{"compound": "α-cristobalite SiO2(101) surface with a single-silanol density of 4.9 nm⁻²", "system": "reaction O-SiH(NMe2)2* + H2O + H2O → O-SiH(NMe2)(OH)* + HNMe2 + H2O (co-reactant's ligand exchange; following O-H* + SiH(NMe2)3 → O-SiH(NMe2)2* + HNMe2; the grafted Si is bonded to one O of the surface), 1.63 nm² surface cell", "method": "ωB97M-V//r²SCAN+rVV10", "remark": "r2SCAN+rVV10 missed its lab check on barriers", "surface reaction barrier from the adsorbed reactant, E_act [eV]": 1.02, "ΔE_TS with reactants at infinite separation as reference [eV]": -0.23, "E_a,rev (from adsorbed products) [eV]": 0.85, "overall reaction barrier, maximum energy rise from any state to a subsequent state, including product desorption [eV]": 1.13}
{"compound": "Si(100)-(2×1), with one OH and one H on each dimer, and every OH on the same side of the row", "system": "reaction O-H* + SiMe3(NMe2) → O-SiMe3* + HNMe2 (first ligand exchange), 1.18 nm² cell", "method": "ωB97M-V//r²SCAN+rVV10 with a CCSD(T) cluster correction", "remark": "r2SCAN+rVV10 missed its lab check on barriers", "surface reaction barrier from the adsorbed reactant, E_act [eV]": 0.52, "ΔE_TS with reactants at infinite separation as reference [eV]": -0.27, "E_a,rev (from adsorbed products) [eV]": 1.06, "overall reaction barrier, maximum energy rise from any state to a subsequent state, including product desorption [eV]": 0.52}
{"compound": "clean ZnO(10-10) surface (wurtzite, B4)", "system": "reaction MoO2Cl2 → MoO2Cl* + Cl* (dissociative adsorption), 1.34 nm² surface cell", "method": "r²SCAN+rVV10", "remark": "this method missed its lab check on barriers; a lower path may exist", "surface reaction barrier from the adsorbed reactant, E_act [eV]": 0.22, "ΔE_TS with reactants at infinite separation as reference [eV]": -2.18, "reverse barrier [eV]": 0.94}
{"compound": "Si0.5Ge0.5(100)-(2×1), with one H on each dimer atom", "system": "etch step (*Ge)(*GeH)(*Si)Si(OH) + H2O(g) + H2O(g) → (*Ge)(*GeH)Si(OH)2 + *SiH + H2O(g) (H2O breaking the Si-Si back bond, with a second H2O as the proton's relay), at the Si that starts bonded to O at 1.66, Si at 2.36, Ge at 2.41 and Ge at 2.47 Å, whose 2.36 Å bond breaks, 1.22 nm² cell", "method": "HSE06-D3(BJ)//r²SCAN+rVV10", "remark": "r2SCAN+rVV10 missed its lab check on barriers; one random arrangement of the alloy", "E(TS) − E(adsorbed reactants) [eV]": 1.62, "saddle-point energy relative to the separated-reactant asymptote [eV]": 0.72, "E_a,rev (from adsorbed products) [eV]": 1.44}
{"compound": "β-Si3N4(0001) with 6.0 NH2 and 6.0 NH per nm²", "system": "etch step (*N)2(*NH)SiF + HF(g) + H2O(g) → (*N)2SiF2···*NH2 + H2O(g) (HF adding across the Si-N back bond (to *NH), with H2O as the proton's relay; biaxially strained by +4%), 1.62 nm² cell", "method": "HSE06-D3(BJ)//r²SCAN+rVV10 with a ωB97M-V cluster correction", "remark": "r2SCAN+rVV10 missed its lab check on barriers; the saddle covers only part of the step", "E(TS) − E(adsorbed reactants) [eV]": 1.31, "saddle-point energy relative to the separated-reactant asymptote [eV]": 0.19, "E_a,rev (from adsorbed products) [eV]": 0.71, "effective barrier (largest energy rise from an earlier to a later state along the pathway, including desorption) [eV]": 1.31}
{"compound": "bare amorphous HfO2", "system": "ligand transfer O* + NbF5 → O-NbF4* + F*, which hands F to a top Hf atom (originally bonded to 5 O), 1.19 nm² cell", "method": "r²SCAN+rVV10", "remark": "not checked against measurements; a higher saddle may lie on the way; a ligand has nearly transferred in the adsorbed state; one patch of a glass that a learned potential made", "forward activation barrier starting from the adsorbed reactant [eV]": 0.25}
{"compound": "TiN(100) (clean surface)", "system": "reaction WF6 → WF5* + F* at a full inhibitor layer of acetic acid (bound by AcOH → C2H3O2* + ½ H2; 5.6 per nm²), 1.78 nm² supercell", "method": "rev-vdW-DF2//r²SCAN+rVV10", "remark": "not checked against measurements; from a constrained structure, not a true saddle; its electronic state is in doubt; other bonds change too; the adsorbed precursor is ionized, so this holds only at about one per cell; the inhibitors move aside, over an unknown barrier", "E_TS − E_IS, with the adsorbed state as initial state (IS) [eV]": 1.04}
{"compound": "AlN(10-10) facet whose top Al atoms each carry one NH2 and whose top N atoms each carry one H", "system": "etch step *Al + *NH2 + HF(g) → *Al-F + NH3(g) (HF turning NH2 into NH3), 0.93 nm² surface cell", "method": "RPBE//r²SCAN+rVV10", "remark": "not checked against measurements; a higher saddle may lie on the way; the saddle covers only a later part of the step", "activation energy relative to the start of the reaction path [eV]": 0.64, "saddle-point energy relative to the separated-reactant asymptote [eV]": -0.04}